{"compound": "NpLi2Na3O6", "space_group": "C2/m", "method": "DFT (r2SCAN)", "average net Bader charge per Na atom [e]": 0.87, "average net Bader charge per Li atom [e]": 0.91, "average net Bader charge per Np atom [e]": 2.85, "average net Bader charge per O atom [e]": -1.21}
{"compound": "MnSbSe4", "space_group": "C2/m", "method": "r2SCAN+rVV10", "average net Bader charge per Mn atom [e]": 1.14, "average net Bader charge per Sb atom [e]": 1.13, "average net Bader charge per Se atom [e]": -0.57}
{"compound": "NdMg2", "space_group": "Fd-3m", "method": "DFT (r2SCAN)", "average net Bader charge per Nd atom [e]": 0.78, "average net Bader charge per Mg atom [e]": -0.39}
{"compound": "Y4Au3Ge", "space_group": "Pmm2", "method": "DFT (r2SCAN)", "average net Bader charge per Y atom [e]": 1.74, "average net Bader charge per Au atom [e]": -1.78, "average net Bader charge per Ge atom [e]": -1.61}
{"compound": "AlTi4MgN2", "space_group": "P-6m2", "method": "DFT (r2SCAN)", "average net Bader charge per Ti atom [e]": 0.88, "average net Bader charge per Al atom [e]": -0.85, "average net Bader charge per N atom [e]": -1.93}
{"compound": "VTe", "space_group": "P4/nmm", "method": "r2SCAN+rVV10", "average net Bader charge per V atom [e]": 0.81, "average net Bader charge per Te atom [e]": -0.81}
{"compound": "Bi3Sb2", "space_group": "Cm", "method": "r2SCAN+rVV10", "average net Bader charge per Bi atom [e]": 0.15, "average net Bader charge per Sb atom [e]": -0.23}
{"compound": "Np4BaO12", "space_group": "C2/m", "method": "r2SCAN+U", "average net Bader charge per Ba atom [e]": 1.61, "average net Bader charge per Np atom [e]": 2.83, "average net Bader charge per O atom [e]": -1.08}
{"compound": "Hg2Ag2BaO4", "space_group": "P4/nbm", "method": "DFT (r2SCAN)", "average net Bader charge per Ag atom [e]": 0.48, "average net Bader charge per Ba atom [e]": 1.64, "average net Bader charge per Hg atom [e]": 0.81, "average net Bader charge per O atom [e]": -1.06}
{"compound": "HfZrPt4Zn2", "space_group": "P4/mmm", "method": "DFT (r2SCAN)", "average net Bader charge per Hf atom [e]": 1.87, "average net Bader charge per Zr atom [e]": 1.80, "average net Bader charge per Pt atom [e]": -1.08, "average net Bader charge per Zn atom [e]": 0.32}
{"compound": "Cr4GaZnS8", "space_group": "F-43m", "method": "DFT (r2SCAN)", "average net Bader charge per Zn atom [e]": 0.96, "average net Bader charge per Ga atom [e]": 1.26, "average net Bader charge per Cr atom [e]": 1.40, "average net Bader charge per S atom [e]": -0.98}
{"compound": "MnCrBr6", "space_group": "C2/m", "method": "r2SCAN+U+rVV10", "average net Bader charge per Mn atom [e]": 1.39, "average net Bader charge per Cr atom [e]": 1.48, "average net Bader charge per Br atom [e]": -0.48}
{"compound": "RhCo5", "space_group": "Amm2", "method": "DFT (r2SCAN)", "average net Bader charge per Co atom [e]": 0.09, "average net Bader charge per Rh atom [e]": -0.45}
{"compound": "SnCuPd14", "space_group": "Amm2", "method": "DFT (r2SCAN)", "average net Bader charge per Pd atom [e]": -0.08, "average net Bader charge per Cu atom [e]": 0.24, "average net Bader charge per Sn atom [e]": 0.89}
{"compound": "GaAu4Y5", "space_group": "P4/mmm", "method": "DFT (r2SCAN)", "average net Bader charge per Y atom [e]": 1.69, "average net Bader charge per Au atom [e]": -1.74, "average net Bader charge per Ga atom [e]": -1.47}
{"compound": "AgYBaSeS2", "space_group": "Cmcm", "method": "r2SCAN+rVV10", "average net Bader charge per Ag atom [e]": 0.16, "average net Bader charge per Ba atom [e]": 1.48, "average net Bader charge per Y atom [e]": 2.00, "average net Bader charge per Se atom [e]": -1.12, "average net Bader charge per S atom [e]": -1.26}
{"compound": "Mn2AgRbBr8", "space_group": "P-3", "method": "r2SCAN+U+rVV10", "average net Bader charge per Rb atom [e]": 0.88, "average net Bader charge per Ag atom [e]": 0.70, "average net Bader charge per Mn atom [e]": 1.32, "average net Bader charge per Br atom [e]": -0.53}
{"compound": "Sn3La5", "space_group": "I4/mcm", "method": "DFT (r2SCAN)", "average net Bader charge per La atom [e]": 1.09, "average net Bader charge per Sn atom [e]": -1.82}
{"compound": "Ga2PdI4Br2Cl2", "space_group": "C2/m", "method": "r2SCAN+rVV10", "average net Bader charge per Pd atom [e]": 0.22, "average net Bader charge per Ga atom [e]": 1.31, "average net Bader charge per I atom [e]": -0.16, "average net Bader charge per Br atom [e]": -0.51, "average net Bader charge per Cl atom [e]": -0.59}
{"compound": "(NO2)AsF6", "space_group": "C2/m", "method": "r2SCAN+rVV10", "average net Bader charge per As atom [e]": 3.27, "average net Bader charge per N atom [e]": 1.05, "average net Bader charge per O atom [e]": -0.07, "average net Bader charge per F atom [e]": -0.70}
{"compound": "AuCu2Sc", "space_group": "Pmmn", "method": "DFT (r2SCAN)", "average net Bader charge per Sc atom [e]": 1.63, "average net Bader charge per Cu atom [e]": -0.24, "average net Bader charge per Au atom [e]": -1.14}
{"compound": "ScAg6F12", "space_group": "R-3", "method": "DFT (r2SCAN)", "average net Bader charge per Ag atom [e]": 1.06, "average net Bader charge per Sc atom [e]": 2.24, "average net Bader charge per F atom [e]": -0.72}
{"compound": "Pd6La2Ge3", "space_group": "P-62m", "method": "DFT (r2SCAN)", "average net Bader charge per La atom [e]": 1.63, "average net Bader charge per Pd atom [e]": -0.52, "average net Bader charge per Ge atom [e]": -0.05}
{"compound": "Ga3LaGe", "space_group": "Cmcm", "method": "DFT (r2SCAN)", "average net Bader charge per La atom [e]": 1.45, "average net Bader charge per Ga atom [e]": -0.19, "average net Bader charge per Ge atom [e]": -0.89}